Calculated properties

RPBE predicts that W substituting for Al at the metastable form of the coincidence interface of RuAl(110) with O-terminated α-quartz SiO2(0001) (one solute atom per 1.26 nm², matched at 10:6 surface cells, rotated by 0°, SiO2 strained by 1.1% and -1%) (remark: not checked against measurements; an idealized interface, with no sites tried inside the SiO2; the partner has distorted; the clean interface may be only metastable; the host has moments that may be an artifact; the interface was relaxed in a higher electronic state) has an energy of the solute at its most stable segregation site minus that on a substitutional site in bulk RuAl of 0.29 eV.